compound; system; functional; remark; result
free-standing (101) slab of polar orthorhombic (Pca21) HfO2 with 8 cation layers; polar axis c, bare; r2SCAN+rVV10; "not checked against measurements; it may have no barrier to the lower form; only metastable"; "mean metal–ligand bond distance ⟨d⟩ in metal layer 7 numbered from the positive polar face 2.101 Å; mean metal–ligand bond distance ⟨d⟩ in metal layer 8 numbered from the positive polar face 2.063 Å"
InGaZnO4 in the amorphous phase; "O atom (bonded to 1 In, 1 Ga and 1 Zn; 3.22 Å from the defect) at an O vacancy (charge +2; the missing O was bonded to 1 In, 1 Ga and 1 Zn; nearest metals In at 2.2 Å, Ga at 2.4 Å, Zn at 2.7 Å, Zn at 2.8 Å and In at 3.2 Å)"; r2SCAN; "such values missed their lab check; a learned potential made the glass; the sign means little, as η is near 1"; "C_Q(¹⁷O) 5.92 MHz; ηQ 0.92"
Mo(110) (clean surface); "MoO2Cl2 adsorbed on a full inhibitor layer of butyl(dimethylamino)dimethylsilane (bound by SiMe2(nBu)(NMe2) → SiC8H20N* + ½ H2; 2.0 per nm²), 1.54 nm² cell, gas at 10 Pa"; transition-state theory on rev-vdW-DF2//r2SCAN+rVV10; "not checked against measurements; the adsorbed precursor is ionized, so this holds only at about one per cell; with estimated vibrations"; common logarithm of the fraction of sites occupied by the intact molecule at equilibrium at 400 °C, disregarding reactions -6.0
polar o-ZrO2 (Pca21) with 12.5% La on the cation sublattice in adjacent-site clusters and 3.12% compensating vacancies on the O sublattice; stress-free, Zr28La4O62 cell; HSE06 on r2SCAN+rVV10 geometries; "not checked against measurements; the polar phase is strongly distorted"; calculated band gap (counting any defect levels) 5.1 eV
OH-terminated α-cristobalite SiO2(101) bearing 4.9 single Si–OH groups per square nanometer; "Mg atom (in Cl3HfMgO; bonded to O, and to 4 O of the surface) of the adsorbed product of the step Mg-O-H* + HfCl4 → Mg-O-HfCl3* + HCl (earlier: MgCp2 binds at O-H and loses Cp as CpH, then H2O replaces the grafted group's Cp with OH, releasing CpH), coverage 0.61 per nm²"; r2SCAN ΔSCF on r2SCAN+rVV10 geometries; "not checked against measurements; the product may have lower forms"; "core-level Mg 2p3/2 binding-energy shift (relative to Mg bonded to 10 C in gaseous MgCp2) -0.18 eV; initial-state part of the Mg 2p3/2 shift (relative to Mg bonded to 10 C in gaseous MgCp2) -0.03 eV; final-state (screening) part of the Mg 2p3/2 shift (relative to Mg bonded to 10 C in gaseous MgCp2) -0.15 eV"
amorphous Al2O3 with 7.2 OH per 100 Å² of surface; "reaction [C6H6N]* + MoCp2H2 → H* + [C6H6N]MoH(C5H5)2 (MoCp2H2 = bis(cyclopentadienyl)dihydridomolybdenum) at a full inhibitor layer of aniline (bound by aniline + OH* → C6H6N* + H2O; 4.5 per nm²), less one molecule per cell,, 1.11 nm² cell, gas at 10 Pa"; transition-state theory on r2SCAN+rVV10; "not checked against measurements; from a constrained structure, not a true saddle; one patch of a glass that a learned potential made; the slab has a lower form; with estimated vibrations"; "Arrhenius activation energy at 250 °C, relative to the adsorbed state 2.98 eV; base-10 logarithm of the Arrhenius A factor for reaction from the adsorbed precursor state in s⁻¹ at 250 °C 12.3; base-10 logarithm of the unimolecular rate constant from the adsorbed state in s⁻¹ at 250 °C -16.4; decadic logarithm of the reaction probability per incident molecule at 250 °C -28.0"
Pca2₁ ZrO2 with Al on 6.25% and Ta on 6.25% of the cation sites; (001) film at 0% biaxial strain, one quasi-random Zr28Al2Ta2O64 cell; HSE06 on r2SCAN+rVV10 geometries; not checked against measurements; calculated band gap (counting any defect levels) 5.3 eV
AlMe2Cl adsorbed on AlN(10-10), with one NH2 on each top Al and one H on each top N; coverage 1.08 per nm², intact; RPBE-D3//r2SCAN+rVV10; not checked against measurements; Ead with ½ E([AlMe2Cl]2) as the gas-phase reference -1.08 eV
beta-gallium oxide; H–vacancy complex (H_i–v_O), on the O site with 3 Ga neighbours at a mean 1.91 Å, net spin 1 μB at charge +2 and 0 μB at charge +1, in a metastable form at charge +2; DD-r2SCAN; "one charge is never the lowest (negative U); the pair isn't bound at some charges; the host also self-traps holes; such values missed their lab check"; vertical hole photoionization energy of the defect in charge state +2 2.20 eV
CH3C(CH)OH* dissociation to CH3C(C)OH* + H* at the (111) surface of rhodium; -; rev-vdW-DF2; -; "dTS(C-H), breaking bond 1.49 Å; modulus of the imaginary harmonic frequency of the transition structure on a rigid slab 699 cm-1; Bader charge on the adsorbate in the transition state (net) -0.11 e; ZPE(TS) − ZPE(reactant state) -0.12 eV"
Si(100)-(2×1), with one NH2 and one H on each dimer, and every NH2 on the same side of the row; "band of the rock of CH3 bonded to Si (the highest in wavenumber of 3 such; 3 modes per cell) at the reacting site after the step N-H* + SiMe3(NMe2) → N-SiMe3* + HNMe2, 1.2 nm² cell"; PBEsol; the product may have lower forms; harmonic vibrational frequency (intensity-weighted average) 818 cm-1
ZrO2 glass; one H2 molecule, at one cell's lowest site, centred 2.21 Å from the nearest atom of the undisturbed glass, closest contact H to O 2.28 Å; r2SCAN+rVV10; "not checked against measurements; a learned potential made the glass; bonds of the glass change; for the intact gas, which may also react with the glass"; "dissolution energy (referenced to the free gas, negative if favorable) 0.25 eV; ZPE correction to the solution energy 0.16 eV"
Si0.5Ge0.5(001)-(2×1) at the Si in-plane lattice parameter (ε = −2.0%), otherwise clean; "reaction PH2* → PH* + H* (decomposition of an adsorbed fragment; the group's H moves to a surface Si atom that is two bonds from its site, and its P atom bonds to a surface Ge atom that is two bonds from its site) at the two atoms of one dimer (Si-PH2 and Si-H), 2.36 nm² cell"; transition-state theory on RPBE//r2SCAN+rVV10; "r2SCAN+rVV10 missed its lab check on barriers; a state with two lone dangling bonds may have a lower, spin-polarized form; one random arrangement of the alloy; the reference surface relaxed to a lower form"; "lg(k/s⁻¹) at 400 °C 5.5; lg(k/s⁻¹) at 600 °C 7.1; lg(k/s⁻¹) at 800 °C 8.1; lg(k/s⁻¹) at 1000 °C 8.8"
Ru(0001) (clean surface); "trimethylaluminium adsorbed on a full inhibitor layer of acetic acid (bound by AcOH → C2H3O2* + ½ H2; 7.6 per nm²), 1.57 nm² cell, gas at 10 Pa"; transition-state theory on r2SCAN+rVV10; "not checked against measurements; the inhibitors move aside, over an unknown barrier; with estimated vibrations"; common logarithm of the fraction of sites occupied by the intact molecule at equilibrium at 250 °C, disregarding reactions -5.8
an isolated pair of neutral Kr and Au atoms; lowest electronic state found, head-on collision, by centre-of-mass energy; scalar-relativistic MP2; not checked against measurements; "r_min at 1 eV 2.256 Å; r_min at 3 eV 2.002 Å; r_min at 10 eV 1.728 Å; r_min at 30 eV 1.474 Å; r_min at 100 eV 1.194 Å; r_min at 300 eV 0.953 Å"
amorphous Si3N4 with 4.3 NH2 and 4.3 NH per nm²; "reaction N-H* + Hf(NMe2)4 → N-Hf(NMe2)3* + HNMe2 (Hf(NMe2)4 = tetrakis(dimethylamido)hafnium) at a full inhibitor layer of trichloro(propyl)silane (bound by Si(nPr)Cl3 + H* → SiC3H7Cl2* + HCl; 2.6 per nm²), less one molecule per cell,, 1.16 nm² cell, gas at 10 Pa"; transition-state theory on ωB97M-V//r2SCAN+rVV10; "not checked against measurements; its edge-sharing tetrahedra may be unusually reactive; one patch of a glass that a learned potential made; the slab has a lower form; with estimated vibrations"; "Arrhenius activation energy at 250 °C, relative to the adsorbed state 1.05 eV; base-10 logarithm of the unimolecular rate constant from the adsorbed state in s⁻¹ at 250 °C -1.6; common logarithm of the rate coefficient for the reverse process (per second) at 250 °C 7.3; decadic logarithm of the reaction probability per incident molecule at 250 °C -14.9"